Simulation summary

cubic CuMo53 [Pm-3m, #221] (spin-paired calculation) was studied in r²SCAN, where its theoretical density equals 10.17 g/cc, its cohesive energy E_c equals 5.58 eV per atom and its D(E_F) equals 0.57 per eV per atom.

rhombohedral Ta2HfUC4 [R3m, #160] was studied in r²SCAN, where its elongation of the Wulff shape equals 1.04, its flatness of the Wulff construction equals 1, its dominant facet family's share of the equilibrium crystal shape (ECS) area equals 100 %, its weighted surface energy of the Wulff shape equals 1.642 J/m2, its formation energy at a particle size of 5 nm equals -0.528 eV per atom and its ECS sphericity equals 0.81.